Simulation summary

formula	symmetry	case	method	remark	result
NaBa₈Cu₃As₇O₃₂S	Pm, No. 6	-	r2SCAN+U	the magnetic order is undecided	net magnetic moment 0.02 μB per atom
pyrochlore lanthanum hafnate	-	interstitial He (Heᵢ)	DFT-r2SCAN	-	binding energy of one added He atom -0.92 eV; volume that one added He atom takes up 2.8 Å³; change of the cell's net moment with one He atom added 0.00 μB
KBC₇(0001) slab	P-6m2, No. 187	-	r2SCAN+rVV10	may be polar	surface energy 0.61 J/m²
MoAgNaO₄	Imma, No. 74	-	DFT-r2SCAN	-	formation energy -1.78 eV per atom